First-principles data

isolated slab with 8 metal-atom layers built from bulk ferroelectric Pca21 HfO2 in the (101) orientation, c as polar axis, peroxo groups on both surfaces from 1 additional O per 36 Å² on each by r2SCAN+rVV10 (remark: not checked against measurements; it may have no barrier to the lower form; only metastable; the k-mesh can miss a band edge) → electron affinity (EA) based on the bulk conduction band edge, on the face with positive polarisation charge 1.98 eV, depth of the bulk conduction band minimum below the vacuum level of the negative polar face 4.13 eV
isolated slab with 5 metal-atom layers built from bulk ferroelectric Pca21 ZrO2 in the (111) orientation, polar axis along c, 4 O per surface replaced by 2 F each, per 46 Å² cell by r2SCAN+rVV10 (remark: not checked against measurements; the k-mesh can miss a band edge) → electron affinity (EA) based on the bulk conduction band edge, on the face with positive polarisation charge 4.14 eV, depth of the bulk conduction band minimum below the vacuum level of the negative polar face 4.83 eV
a free-standing (001) film of 10 cation layers cut from rutile (P42/mnm) TiO2, 2×2 cell, with 4 H2O taken up on each face per 84 Å² cell by one-shot HSE06 on r2SCAN+rVV10 orbitals and geometries (remark: not checked against measurements; sensitive to the arrangement of H; one-shot gaps come out too wide in this compound; the k-mesh can miss a band edge) → electron affinity referenced to the mean vacuum level of the two surfaces 3.31 eV, theoretical VBM–CBM gap (counting any surface states) 4.11 eV
isolated slab with 8 metal-atom layers built from bulk ferroelectric Pca21 Hf0.5Zr0.5O2 in the (101) orientation, spontaneous polarization along c, Hf and Zr on alternating atomic planes, 2:1 F-for-O exchange, 3 O replaced per 37 Å² of each surface by r2SCAN+rVV10 (remark: not checked against measurements; the k-mesh can miss a band edge) → electron affinity (EA) based on the bulk conduction band edge, on the face with positive polarisation charge 4.40 eV, depth of the bulk conduction band minimum below the vacuum level of the negative polar face 5.36 eV
free-standing θ-Al2O3(100) slab (C2/m) with 6 cation layers, indexed on a 11.8 × 2.9 × 5.6 Å cell, 2×1 cell, with 1 × (O added as a peroxide) on each face per 33 Å² cell by r2SCAN+rVV10 (remark: not checked against measurements; the k-mesh can miss a band edge) → χ (bulk CBM, two-surface average) 1.81 eV